r²SCAN run on Ni2LaSbP [#129] finished: formation energy per atom = -0.9 eV per atom
r2SCAN+rVV10 run on ErBiI6 [C2] finished: formation energy per atom = -1.1 eV per atom
r²SCAN run on In2Pt3PdLa2 [#156] finished: formation energy per atom = -1.0 eV per atom
r2SCAN+rVV10 run on C10H7ClN2O2 [#4] finished: formation energy per atom = -0.2 eV per atom
r²SCAN run on Y2Rh3PdGe4 [P-4m2] finished: formation energy per atom = -0.9 eV per atom
r²SCAN run on Zr2TiFe4As4 [Pm] finished: formation energy per atom = -0.6 eV per atom
r2SCAN+rVV10 run on NaB2F8 [#12] finished: formation energy per atom = -2.8 eV per atom
r²SCAN run on CrTaP [#129] finished: formation energy per atom = -0.6 eV per atom
r2SCAN+rVV10 run on La2SrBr8 [#12] finished: formation energy per atom = -2.3 eV per atom
r²SCAN run on ZnAgPdSr [#160] finished: formation energy per atom = -0.4 eV per atom
r²SCAN run on Al2PtIrSr [#129] finished: formation energy per atom = -1.0 eV per atom
r2SCAN+rVV10 run on Sr4AsNTe [#63] finished: formation energy per atom = -1.4 eV per atom
r²SCAN run on BaLa3Al2 [Pmc21] finished: formation energy per atom = -0.2 eV per atom
r2SCAN+rVV10 run on Ag2GeTeS2 [#44] finished: formation energy per atom = -0.2 eV per atom
r²SCAN run on RuFr2O2F4 [#12] finished: formation energy per atom = -2.1 eV per atom
r²SCAN run on Cs2RbCdF6 [Fm-3m] finished: formation energy per atom = -2.5 eV per atom
r²SCAN run on AgPtCa [#63] finished: formation energy per atom = -0.6 eV per atom
r²SCAN run on Be9Tc2Sc [#194] finished: formation energy per atom = -0.3 eV per atom
r²SCAN run on RhY2GeSi [#12] finished: formation energy per atom = -1.0 eV per atom
r2SCAN+rVV10 run on Si2Te3S [Cm] finished: formation energy per atom = -0.2 eV per atom
r²SCAN run on Pd2MgCa [#123] finished: formation energy per atom = -0.6 eV per atom
r²SCAN run on TaPaCdO6 [#163] finished: formation energy per atom = -2.9 eV per atom
r2SCAN+rVV10 run on Bi2Sc6Sb3Te [#12] finished: formation energy per atom = -1.1 eV per atom
r²SCAN run on PbKFr2F6 [#225] finished: formation energy per atom = -2.7 eV per atom